A 2D sheet of cobalt aluminum chloride CoAlCl6 (C2, No. 5) (1-layer) was studied in DFT-HSE06 (remark: doubtful: it includes the strain energy of another functional's geometry), where its E_f equals -1.23 eV per atom.
Nb2RhCo (P4/mmm) was studied in DFT (LDA), where its mean density of states in a window of roughly ±0.4 eV centred on E_F equals 1.025 states/eV per atom.
Within HSE06+D3(BJ), SnGeO3 (Cmcm, No. 63) is found to have a computed band gap of 1.33 eV.
a (101)-oriented intermetallic Rh2PdZn3 surface (P4/mmm, No. 123) (11.3 Å thin film) was studied in PET-MAD-S 1.6 (machine-learned potential), where its γ_surf equals 1.94 J/m².
Within DFT-PBEsol, the (001) surface of RuCoAl (Cmcm) (8.5 Å film) is found to have a magnetic moment per atom of 0.70 μB per atom.
Within DFT-r2SCAN, N substituting for O (site 1 of 3) in Ga2Al3O8 (C2/m) (1 in 16) is found to have a mean density of states in a window of roughly ±0.4 eV centred on E_F of 0.451 states/eV per atom.
Substitutional Sb on the S site (SbS) in ordered HgS0.25Se0.75 (P3m1, No. 156) (1 of 4 replaced) was studied in DFT-r2SCAN, where its cell length a equals 4.344 Å, its length of lattice vector c equals 14.34 Å, its ⟨d_NN⟩ (dopant site, 4-fold coordination) equals 2.710 Å and its ΔV_atom/V_atom equals 1.589 %.
Within DFT-r2SCAN, YRh2As2 (P4/nmm) is found to have a mean density of states in a window of roughly ±0.2 eV centred on E_F of 0.567 states/eV per atom.
Nb2RuAl3 (P63/mmc) was studied in DFT-PBEsol (remark: doubtful: the average over energy may be far from the value at the Fermi level itself, and can even change the other way), where its mean density of states in a window of roughly ±0.4 eV centred on E_F equals 0.657 states/eV per atom.
Within rev-vdW-DF2, the neutral Ag vacancy (VAg) in intermetallic Sc4Au2AgGa (R-3m, No. 166) (32 atoms per supercell, pure elements as reference) (remark: doubtful: it includes the strain energy of another functional's geometry) is found to have an energy of formation of 1.10 eV.
ordered In0.8Ga0.2P0.2As0.8 (Cm, No. 8) was studied in PBEsol+D3 (remark: doubtful: it includes the strain energy of another functional's geometry), where its E_f equals -0.22 eV per atom.
ordered Ba0.125Sr0.125Ca0.75Se (Imm2, No. 44) was studied in PBEsol+D3(BJ) (remark: doubtful: it includes the strain energy of another functional's geometry), where its energy of mixing ΔE_mix (reference states: BaCa3Se4 and SrCa3Se4, both in space group Imma) equals 4.678 meV per atom.
The (11-20) surface plane of vanadium silver gallium carbide V4AgGaC2 (P-6m2, No. 187) (4.3 Å thin film) was studied in WC, where its computed band gap equals 0.00 eV.
Within DFT-HSE06, the (010) surface plane of lithium calcium gallium nitride LiCaGaN2 (P2_1/c, No. 14) (6.9 Å thin film) is found to have a computed band gap of 2.64 eV.
Within DFT-HSE06, a neutral Y-on-Te antisite in YAsTe (P4/nmm) (48-atom cell, from the pure elements) (remark: doubtful: it includes the strain energy of another functional's geometry) is found to have an energy of formation of 0.33 eV.
intermetallic Nb6PtGa (I4/mmm, No. 139) was studied in DFT-r2SCAN, where its cell length a equals 4.789 Å, its length of lattice vector c equals 12.04 Å, its ρ equals 9.888 g/cc, its average distance from each atom to its closest neighbor equals 2.804 Å and its minimum nearest-neighbour distance equals 2.798 Å.
intermetallic Fe3Pd4Ni (I4/mmm, No. 139) was studied in DFT-HSE06, where its computed band gap equals 0.00 eV.
The (001) surface of FeCoNi (Pnma) (14.9 Å film) was studied in HISS, where its computed band gap equals 0.00 eV.
Substitutional Hf on the Ta site (HfTa) (site 1 of 2) in Ta4SnC2As (P-6m2, No. 187) (1 of 16 replaced) was studied in DFT-r2SCAN, where its substitutional energy equals -0.94 eV.
Within MS-B86bl, substitutional Re on the Mn site (ReMn) in hafnium manganese boride Hf2MnB2 (P4/mbm, No. 127) (1 of 6 replaced) (remark: doubtful: it includes the strain energy of another functional's geometry) is found to have a substitutional energy of -0.41 eV.
intermetallic RhCu2In (P4/mmm, No. 123) was studied in optPBE-vdW, where its mean density of states in a window of roughly ±0.4 eV centred on E_F equals 0.281 states/eV per atom.
The (110) surface plane of silver zinc fluoride Ag2ZnF5 (Cmcm, No. 63) (8.0 Å thin film) was studied in DFT (LDA), where its ionization energy equals 6.91 eV.
Within DFT-r2SCAN, a neutral Al vacancy (next to 6 Al and 6 Cu) in PtCu3Al3 (R3m) (28-atom cell, from the pure elements) is found to have an energy of formation of 1.46 eV.
Within DFT-PBEsol, UNCl (P4/nmm, No. 129) is found to have a cell length a of 3.814 Å and a length of lattice vector c of 6.972 Å. Experimentally, UNCl (P4/nmm) has a = 3.979, c = 6.811 Å (PbFCl type).
CuNi2GeO6 (R3, No. 146) was studied in DFT-r2SCAN, where its V/N equals 9.4 Å³ per atom.
Within DFT-HSE06, the neutral S vacancy (VS) (site 2 of 6) in ordered Cd0.875Hg0.125S0.75Te0.25 (P3m1, No. 156) (48 atoms per supercell, pure elements as reference) (remark: doubtful: it includes the strain energy of another functional's geometry) is found to have an energy of formation of 2.86 eV.
Mo substituting for Cr in Cr2Pt9Cu (P4/mmm) (1 in 8) was studied in DFT-PBEsol, where its substitutional energy equals -0.42 eV.
a (100)-oriented intermetallic Mg2Pd2In3 surface (C2/m, No. 12) (9.1 Å thin film) was studied in DFT-r2SCAN, where its γ_surf equals 0.91 J/m².
ordered In0.875Ga0.125P0.875Sb0.125 (Cm, No. 8) was studied in DFT-r2SCAN, where its cell length a equals 27.52 Å, its unit-cell parameter b equals 4.190 Å and its length of lattice vector c equals 7.270 Å.
the cobalt molybdenum silicide Co2MoSi3 (R3m, No. 160) was studied in DFT-HSE06, where its computed band gap equals 0.69 eV.
Within MS-PBEl, intermetallic YbOs2 (P6_3/mmc, No. 194) is found to have a mean density of states in a window of roughly ±0.4 eV centred on E_F of 0.955 states/eV per atom.
Mo substituting for Ti in Ti2Zn5Sn (Pbam) (1 in 8) was studied in DFT-r2SCAN, where its substitutional energy equals 0.98 eV.